Computed values

## amorphous In-Ga-O with In:Ga = 1:5, Ga atom (bonded to 4 O; 3.68 Å from the defect) at interstitial H (charge -1; as a hydroxyl; nearest metals Ga at 2.2 Å, Ga at 2.4 Å, In at 2.7 Å, In at 3.0 Å and Ga at 3.2 Å)
DFT (r2SCAN) results
remark: such values missed their lab check; a learned potential made the glass; metals trap two of the electrons, and in HSE06 such forms are almost never as stable as charge +1; includes a lasting rearrangement of the glass
⁷¹Ga NMR quadrupolar coupling parameter C_Q: 15.9 MHz
electric-field-gradient (EFG) asymmetry η: 0.81

## FeSi-type RuSi in P213, interstitial Ag
DFT (r2SCAN) results
dNN(Ag–Si) at q = -1: 2.19 Å

## bare Co(0001) surface, surface Co atom (bonded to 9 Co, and to Cl of the adsorbate; 0.1 Å above the adsorbate-free surface's top heavy atom; one of 4 alike) beside intact adsorbed TaCl5, θ = 1.19 nm⁻²
r2SCAN ΔSCF on r2SCAN+rVV10 geometries results
remark: its lab check passed, but had no case like this; about the mean of a spin-split line
ΔEB(Co 2p3/2) relative to the substrate line: -0.18 eV
initial-state Co 2p3/2 chemical shift referenced to the substrate signal: -0.16 eV
core-hole screening contribution to the Co 2p3/2 BE shift relative to the substrate signal: -0.02 eV

## amorphous InGaZnO4 slab bearing 6.9 OH per square nanometer of surface, band of the bend of OH bonded to Ga and In (the higher in wavenumber of 2 such; one mode per cell) at the reacting site before the step O-H* + HfCl4 → O-HfCl3* + HCl, 1.2 nm² supercell
DFT-PBEsol results
remark: such values missed their lab check in r2SCAN+rVV10; one small patch, and a learned potential made the glass
harmonic frequency: 1073 cm-1

## amorphous Ga-Zn-O with Ga:Zn = 1:5, O atom (bonded to 1 Ga and 3 Zn; 3.43 Å from the defect) at interstitial H (charge -1; as a hydroxyl; nearest metals Zn at 2.4 Å, Ga at 2.4 Å, Zn at 2.5 Å, Zn at 2.7 Å and Zn at 2.7 Å)
LAK on r2SCAN geometries results
remark: such values missed their lab check; a learned potential made the glass; metals trap two of the electrons, and in HSE06 such forms are almost never as stable as charge +1; includes a lasting rearrangement of the glass
electric quadrupole coupling constant C_Q of the O-17 nucleus: 2.63 MHz

## Si-N bond-breaking reaction in wet etching of silicon nitride (modeled as a Si(NHSiH3)(NH2)2-NHSiH3 cluster) by aqueous HF2⁻ with NH4⁺, reactants plus 3 explicit H2O, preformed etchant complex conc. 1 M, associative mechanism
ωB97M-V/SMD//B3LYP-D4 results
remark: this method missed its lab check
third-intermediate (adduct) electronic energy relative to the reactants at infinite separation: -129.5 kJ mol⁻¹
ΔE_elec(separated reactants → TS4, H transfer): -96.7 kJ mol⁻¹
electronic energy of INT4 (adduct) relative to the separated reactants: -98.6 kJ mol⁻¹
ΔE_TS5 for H transfer vs. separated reactants: -81.7 kJ mol⁻¹
electronic energy of the 5th intermediate (adduct) minus the sum of the electronic energies of the isolated reactants: -92.4 kJ mol⁻¹
electronic energy of the sixth transition state relative to the separated reactants, Si-N breaks: -73.5 kJ mol⁻¹

## reaction Ni(Me-amd)2* → Ni(CH3NC(CH3)NCH2)(Me-amd)* + H* on Al/Ni-terminated NiAl(110) precovered with 21.9 Ni per nm², 1.64 nm² cell, Me-amd: N,N'-dimethylacetamidinate
rev-vdW-DF2 results
remark: this method missed its lab check on clean surfaces' barriers; the program warned about an electronic state
TS energy vs. gas-phase reactant: -3.27 eV

## gas-phase ligand exchange between SiHF3 and SiH4 to form SiH2F2 and SiH3F
ωB97M-V//ωB97X-D3(BJ) results
remark: not checked against measurements
ΔH‡ (298 K, singlet path, vs. separated reactants): 172.7 kJ mol⁻¹

## corundum (Al2O3), Cl(O)–F(O) center, charge +1, spin 1/2, about C1 symmetry, nucleus: O with 4 Al at 1.77 to 2.20 Å, 2.2 Å from the atom with the most spin
r2SCAN on HSE06 geometries results
remark: this charge is never the stable one; in a test radical the isotropic part was over 25% off the all-electron value
isotropic part of the ¹⁷O hyperfine tensor: -140 MHz
anisotropic part b of the ¹⁷O hyperfine interaction (A∥ = a_iso + 2b): -13.7 MHz

## m-HfO2, Ba(Hf)–F(O) center, 3-fold Hf-coordinated O site, mean distance 2.08 Å, total magnetic moment 1 μB for q = 0 and 0 μB for q = -1
hybrid DFT (HSE06) results
remark: one charge is never the lowest (negative U); the host also self-traps holes; such barriers missed their lab check, and real ones can be far lower
Marcus barrier for valence-band hole capture by the -1 charge state: 0.00 eV

## monolayer SnGeSeTe in the SnS structure (Ge, Se above, Sn, Te below), homogeneous switching at fixed cell
DFT-PBEsol results
remark: not checked against measurements; the gap closes away from the polar form, so it's sensitive to the k-mesh
ferroelectric switching barrier: 120.11 meV per 4-atom cell

## gas-phase dissociative ionization e⁻ + HfBr(NMe2)3 → HfBr(NMe2)2 + NMe2⁺ (rearranged) + 2 e⁻
B2GP-PLYP-D3(BJ)//ωB97X-D3(BJ) results
remark: not checked against measurements
thermochemical threshold Eth(0 K): 10.07 eV

## amorphous In-Ga-O with In:Ga = 1:2, O atom (neighbours Ga at 1.88 Å (which has 4 O), Ga at 1.88 Å (5 O), In at 2.20 Å (5 O); 2.26 Å from the defect) at an O vacancy (charge +2; the missing O was bonded to 2 In and 2 Ga; nearest metals In at 2.0 Å, Ga at 2.3 Å, Ga at 2.4 Å, In at 2.5 Å and In at 3.5 Å), 1 eV smearing, energy calibration from the experimental ZnO peak position
r2SCAN with a full core hole results
remark: such values missed their lab check; a learned potential made the glass
O K-edge onset energy (σ = 0.25 Mb): 532.16 eV
center of gravity of the O K-edge absorption from 528 to 548 eV: 538.99 eV
X-ray absorption peak energy Ep (O K edge, 1st of 4 peaks): 534.2 eV
absorption peak position E_peak at the O K edge (peak 2 of 4): 535.9 eV
energy of the 3rd of 4 absorption maxima at the oxygen K edge: 538.9 eV
energy position of peak 4 of 4 in the O K-edge X-ray absorption near-edge structure: 544.9 eV

## NTi in Fm-3m, No. 225, Rh diffusion by exchange with a vacancy, substitutional on the Ti site, paired with V_Ti
DFT (r2SCAN) results
QTAIM charge of Rh in the ground-state configuration: 0.90 e
magnetic moment of Rh in the lowest-energy state: 0 μB
ΔV_rel (ground state): -1.7 Å³
shortest Rh-N distance in the lowest-energy state: 2.08 Å

## clean (110) face of rutile GeO2, recoil ejection of Ge from the surface, kick along the outward normal to the Ge atom, which has 6 Ge-O bonds to the surface and lies 1.09 Å below the highest atom, 1.07 nm² cell at 0 K, one trajectory after a recoil of 9.053 eV, the departing fragment being the kicked atoms with any ligands that hung on them, less any that have broken away
r2SCAN molecular dynamics results
remark: may be off, as the trajectory didn't conserve energy well
height of the departing fragment above its starting position at 10.76 fs: 0.50 Å
height of the departing fragment above its starting position at 25.04 fs: 1.03 Å
height of the departing fragment above its starting position at 42.11 fs: 1.56 Å
height of the departing fragment above its starting position at 60.11 fs: 2.02 Å
height of the departing fragment above its starting position at 87.11 fs: 2.53 Å
height of the departing fragment above its starting position at 132.11 fs: 3.01 Å

## Pd_5 adsorbed on TMS-functionalized α-cristobalite SiO2(101) (2.4 O-TMS and 2.4 OH groups per nm²), energetically preferred flat adsorption geometry
r2SCAN+rVV10 results
remark: may include a change of the surface itself; an atom lies within the surface; the flat form isn't level
minimum intra-cluster Pd-Pd bond length: 2.48 Å
d_min to surface H: 1.73 Å
net Bader charge of the cluster: 0.05 e
sum of the Hirshfeld spin moments of the cluster atoms: 0.0 μB
adhesion energy relative to the free cluster frozen in its supported geometry (positive = bound): 3.19 eV

## GaN, Li(Ga)–H(i) center, charge +1, spin 1, about Cs symmetry, nucleus: Ga with 4 N at 1.91 to 1.99 Å and 1 Li at 2.59 Å, 1.99 Å from the atom with the most spin, mean of 2 alike
r2SCAN on HSE06 geometries results
⁶⁹Ga quadrupole coupling constant: 19.1 MHz
Voronoi spin population of the atom: -0.004 electrons

## Ir(MeCp)(cod) adsorbed on Ir(211) precovered with 1.1 (MeCp) per nm², 1.82 nm² cell, cod: 1,5-cyclooctadiene
rev-vdW-DF2 results
remark: an adsorbate's ring lies on the surface, and has nearly left its metal
sum of net atomic Bader charges over the adsorbate: -0.11 e
work function shift upon adsorption: -0.58 eV
ω_max of the adsorbate (harmonic): 3097 cm-1

## the aqueous cleavage of the Si-N bond of Si(NH2)F2-N(SiH3)2 (a cluster model of silicon nitride) by water (helped by H3PO4), 3 further explicit waters, etchant at 1 mol/L, associative path
PBE0-D3(BJ)/SMD//B3LYP-D4 results
remark: this method missed its lab check; the change with temperature is unreliable; probably overstates the barrier, as another protonated group would leave first; another of the molecules may react from a side branch more easily; ωB97M-V's Si-N barriers are far below those from measured etch rates
log10 of the pseudo-first-order Eyring rate constant per bond in s⁻¹ at 80 °C and 1 mol/L etchant: 6.2

## an extra Al atom in amorphous GeSe2, charge +1, Fermi level at mid-gap, mean over cells' lowest sites
DD-PBE0 on r2SCAN geometries results
remark: not checked against measurements; a learned potential made the glass; the guest binds to a flaw of the glass in some cells
solution energy relative to a free Al atom: -5.07 eV

## AlH2Br on aluminum-terminated D0₂₃-structured ZrAl3(110)
detailed balance with unit sticking on rev-vdW-DF2 results
remark: this method missed its lab check on binding energies
log10 of the desorption rate constant in s⁻¹ at 200 °C: -5.5
log10 of the desorption rate constant in s⁻¹ at 300 °C: -1.6
log10 of the desorption rate constant in s⁻¹ at 400 °C: 1.1

## an O vacancy in amorphous In-Zn oxide (In:Zn = 1:3)
DD-PBE0 + transition-state theory with r2SCAN prefactors results
remark: a learned potential made the glass; not checked against measurements
standard deviation across samples of the Arrhenius activation energy of defect diffusion, charge state +2, 100 to 400 °C: 0.19 eV

## ordered AlSb0.75As0.25 in P-43m, No. 215, K(i) center, alloy with an ordered atomic arrangement
HSE06 + a hydrogenic model with r2SCAN's band mass results
remark: a lower state may be missing; spin-orbit coupling matters here, and is left out; this method missed its lab check
(+/0) thermodynamic transition level above the valence band edge: 1.40 eV
(+/0) thermodynamic transition level below the conduction band edge: 0.02 eV

## hydroxylated rutile SnO2(110) with terminal OH groups at 4.7 per nm² and bridging OH groups at 4.7 per nm², S atom (in CH3O3S; bonded to 3 O and C; accepting an H bond from O) of the adsorbed product of the step OH* + MeSO3H → O3SMe* + H2O, θ = 0.78 nm⁻²
PBEsol ΔSCF on r2SCAN+rVV10 geometries results
remark: not checked against measurements; the product may have lower forms
S 2p3/2 core-electron binding energy shift (ΔCEBE) from S attached to 3 O and one C in gaseous MsOH: -1.45 eV